First-principles data

HSE06 on r2SCAN geometries run on a-InGaZnO (In:Ga:Zn = 5:1:3), In atom (bonded to 5 O and 1 H; to 6 O without the defect; 1.93 Å from the defect) at interstitial H (charge -1; as H on metal; nearest metals In at 1.8 Å, In at 1.9 Å, Zn at 2.8 Å, Ga at 2.9 Å and Zn at 3.2 Å) (remark: such values missed their lab check, which had only other elements; a learned potential made the glass; usually not the lowest form at this charge) finished: quadrupole coupling C_Q of ¹¹⁵In = 176 MHz
HISS run on ZnGaInO4 (P2/m, no. 10), Sn_Ga–Va_Ga pair, with its cations ordered, net spin 1 μB at charge +1 and 2 μB at charge 0, in a metastable form at charge +1 (remark: may be a broken-symmetry spin state; one charge is never the lowest (negative U); the spin is unsure; the carrier's state changes on the way, so the curve is extrapolated; such barriers missed their lab check, and real ones can be far lower) finished: Marcus capture barrier (electron capture at charge +1) = 0.48 eV
r2SCAN ΔSCF on r2SCAN+rVV10 geometries run on pristine Rh(111), C atom (bonded to 3 H and C; one of 2 alike) of intact adsorbed iPrOH, coverage 1.01 per nm² (remark: not checked against measurements) finished: core-level C 1s binding-energy shift (relative to C bonded to 3 H and C in gaseous iPrOH, a mean over 2 such atoms, after adding the adsorbate-free surface's work function) = -0.95 eV, initial-state part of the C 1s shift (relative to C bonded to 3 H and C in gaseous iPrOH, a mean over 2 such atoms, after adding the adsorbate-free surface's work function) = 1.21 eV, final-state (screening) part of the C 1s shift (relative to C bonded to 3 H and C in gaseous iPrOH, a mean over 2 such atoms, after adding the adsorbate-free surface's work function) = -2.16 eV
DD-PBE0 on r2SCAN geometries run on zirconium interstitial in hydrogenated silicon nitride glass (SiN:H), 20 at.% hydrogen, Fermi level at mid-gap (remark: not checked against measurements; the glass is a bond-switching model; no lower charge was tried; the guest binds to a flaw of the glass in some cells) finished: most stable charge state = 0.00 e
PBEsol on HSE06 geometries run on monoclinic HfO2 (P21/c), Lu on Hf's site next to Ta on Hf's site, charge -1, spin 1/2, about C1 symmetry, nucleus: Ta with 7 O at 2.00 to 2.24 Å, part of the defect and with the most spin (remark: transition-metal guests' couplings missed their lab check; much of the isotropic part may be the PAW potential's error; the PAW potential made test molecules' isotropic parts too large; the orbital term is left out, and may be large; the isotropic part lacks core polarization) finished: isotropic ¹⁸¹Ta hyperfine coupling a = -266 MHz
DD-RSH-CAM run on ordered inverse spinel SnZn2O4 (P4122, no. 91), point defect Pt_Sn (remark: the carriers may be the host's own; a charge may not be stable) finished: zero phonon line (electron capture at charge +1) = 3.19 eV, relaxation energy (electron capture at charge +1) = 1.20 eV, mean phonon energy (electron capture at charge +1) = 47 meV, lower bound on the Huang Rhys factor (electron capture at charge +1) = 25.2, classical barrier to nonradiative capture (electron capture at charge +1) = 0.83 eV, emission peak if radiative (electron capture at charge +1) = 1.99 eV
DFT-HSE06 run on hexagonal InN, point defect Pt_i finished: distance from the Pt atom to its nearest neighbour, N (charge +2) = 1.84 Å, distance from the Pt atom to its nearest neighbour, N (charge +1) = 1.93 Å
DFT-HSE06 run on Si vacancy near the interface between SiO2 and relaxed Si0.75Ge0.25(001), 3.8 Å into the Si0.75Ge0.25 from interface 1, at a site bonded to 1 Ge + 3 Si (remark: one site in one model; the defect moves or rebonds away from this site) finished: net spin moment (charge state 0) = 0.00 μB, shortest distance across the vacancy, Si-Ge (charge state 0) = 2.47 Å
DFT-HSE06 run on 4H-SiC, point defect Re_Si, in its lowest form at each charge (remark: not checked against measurements) finished: relaxation volume (charge -1, Fermi level at the valence band top) = 7.4 Å³, relaxation volume (charge -1, Fermi level at the conduction band bottom) = 7.0 Å³, slope of the formation energy with tensile biaxial strain in the (001) plane (charge -1, Fermi level at the valence band top) = -167 meV/%, slope of the formation energy with tensile strain under uniaxial stress along [100] (charge -1, Fermi level at the valence band top) = -66 meV/%
rev-vdW-DF2 run on reaction Mo((CH3)3CN)2(N(CH3)2)2* → Mo((CH3)3CN)2(N(CH3)2)* + N(CH3)2* on Mo(321) precovered with 3.0 N(CH3)2 per nm², 1.67 nm² cell finished: Mo-N distance in the transition state (breaking bond) = 2.56 Å, magnitude of the transition state's imaginary frequency (rigid slab) = 116 cm-1, net Bader charge on the adsorbate in the transition state = -1.28 e, zero-point correction to the forward barrier = 0.00 eV
rev-vdW-DF2 run on dissociation of adsorbed CH2C(C)CH2 into adsorbed CH2CC and CH2 on the Al-terminated Ni2Al3(10-11) surface (remark: not checked against measurements) finished: reaction energy (each species adsorbed separately) = 0.29 eV
ωB97M-V//r2SCAN+rVV10 run on β-Si3N4(0001) with 6.0 NH2 and 6.0 NH per nm², etch step (*N)2(*NH)SiF + HF(g) + NH3(g) → (*N)2SiF2···*NH2 + NH3(g) (HF adding across the Si-N back bond (to *NH), with NH3 as the proton's relay), 1.50 nm² cell (remark: not checked against measurements) finished: co-adsorption energy of both molecules before reaction (negative if bound) = -1.13 eV, reaction energy (from the separated reactants to the separated products) = 0.22 eV, reaction energy (from the separated reactants to the adsorbed products, before desorption) = -0.21 eV, desorption energy of the gaseous product = 0.43 eV
rev-vdW-DF2 on r2SCAN+rVV10 geometries run on non-crystalline Nb2O5, reaction Nb-O + H2S → Nb-SH + H-O of one molecule with one Nb-O bond, at one 3.39 Å bond picked for a low transition state, with the attacked Nb bonded to 5 O, and the leaving O to 2 Nb at angles of 113° and 134° to the bond (remark: not checked against measurements; a learned potential made the glass; other bonds change too; the search is unsure in glasses with a metal; counted from a lower form of the glass) finished: energy of the molecule beside the bond before it reacts (relative to the free gas and the empty glass) = -0.23 eV
transition-state theory with Eckart tunneling on r2SCAN-D4//ωB97X-D3(BJ) run on gas-phase ligand exchange VOCl3 + Al(N(CH3)2)3 → VO(N(CH3)2)Cl2 + Al(N(CH3)2)2Cl (remark: not checked against measurements; one step's saddle wasn't found in DFT; overstated, as the saddle lies below the reactants) finished: log10 of the rate constant in cm³ molecule⁻¹ s⁻¹ (100 °C, high-pressure limit) = -11.1, log10 of the rate constant in cm³ molecule⁻¹ s⁻¹ (200 °C, high-pressure limit) = -12.2, log10 of the rate constant in cm³ molecule⁻¹ s⁻¹ (300 °C, high-pressure limit) = -12.9, log10 of the rate constant in cm³ molecule⁻¹ s⁻¹ (400 °C, high-pressure limit) = -13.4
ωB97M-V//ωB97X-D3(BJ) run on Pt(CH3)2(cod) + GeH4 → PtH(GeH3)(CH3)2(cod) (gas phase, oxidative addition), cod: 1,5-cyclooctadiene finished: Eckart tunneling factor at the highest transition state (100 °C) = 1, Eckart tunneling factor at the highest transition state (200 °C) = 1, Eckart tunneling factor at the highest transition state (300 °C) = 1, Eckart tunneling factor at the highest transition state (400 °C) = 1
ωB97M-V/C-PCM//B3LYP-D4 run on germanium–germanium bond cleavage of GeH2(OH)–GeH3 by acid hydrolysis with H3O⁺ in water, modelling germanium, 3 further explicit waters, etchant at 1 mol/L, direct path with no adduct (remark: this method missed its lab check; the change with temperature is unreliable; probably too high, as the hydronium must stay beside the bond; ωB97M-V's barriers for Ge and SiGe are far above those from measured etch rates) finished: log10 of the Eyring rate per bond in s⁻¹ (80 °C, 1 mol/L of etchant) = -18.1, log10 of the Eyring rate per bond in s⁻¹ (160 °C, 1 mol/L of etchant) = -14.1